Simulation summary

Formula, Case, Functional, Remark, Proportion of the valence-band-edge state localised in layer 6 from the bottom [%], E_CBM(K) − E_vac (top side) [eV], Fraction of the CBM state localized on layer 1 from the bottom [%], Fraction of the CBM state localized on layer 2 from the bottom [%], Fraction of the CBM state localized on layer 3 from the bottom [%], Fraction of the CBM state localized on layer 4 from the bottom [%]
a 6-layer stack of WS2 in AbA BcB AbA BcB CaC AbA stacking, "sites lettered from the bottom, anions in capitals", HSE06 on r2SCAN+rVV10 geometries, not checked against measurements, 11, -3.950, 0.00, 0.00, 100, 0.00